fluorinated (111) surface of bixbyite In2O3 (10.1 F per nm²), etch step *InF3 + *O + HF(g) + H2O(g) → *InF3-F + *O-H + H2O(g) (HF splitting its H-F bond over InF3 and O, with H2O as the proton's relay), at a site with one In that starts bonded to O at 2.09, O at 2.17, O at 2.29, F at 2.11, F at 2.16 and F at 2.24 Å, 1.78 nm² cell by r2SCAN+rVV10 (remark: a surface atom is also pulled from its site; the surface has many forms, and lower ones may exist) → length of the new indium–fluorine bond in the reaction product 1.98 Å, length of the new oxygen–hydrogen bond in the reaction product 1.00 Å